First-principles data

Q: What does r2SCAN give for Ba5PdHgPb (Fmmm)?
A: The volume is 40.5 Å3/atom.

Q: What does PBE give for Nb2PSe2 (R-3m, No. 166)?
A: The calculated electronic band gap is 0.00 eV.

Q: What does r2SCAN fit to orders, Monte Carlo give for O3SiV (R-3, No. 148) (transition: Néel)?
A: The T_N from exchange constants fitted to spin-configuration energies is 769 K.

Task: estimate the PBE result for TiVAlB6 (titanium vanadium aluminum boride) (P-6m2, No. 187).
Answer: density 4.27 g/cm3, decomposition energy (negative if stable) 34 meV atom⁻¹, cohesive energy 6.32 eV per atom and electronic DOS g(EF) 0.23 per eV per atom